With r2SCAN+SOC, we obtain for La2CuZnSi2 [P-6m2, #187] a D(E) averaged from about 0.4 eV below to about 0.4 eV above EF of 0.608 states/eV per atom.
Calculations on NiCu2Al4 [I4/mmm, #139] with AM05 yield a D(E) averaged from about 0.4 eV below to about 0.4 eV above EF of 0.247 states/eV per atom.